First-principles data

We ran r2SCAN meta-GGA on C on Si's site near the interface of SiO2 on the polar faces of 4H-SiC (5.2 Å into the amorphous SiO2 from interface 2, the C face, (000-1), of 4H-SiC against SiO2, at a site bonded to 4 O) (remark: one site in one model; shallow levels aren't counted) and found that its energetically favored charge state across the whole 4H-SiC bandgap is 0.00 e.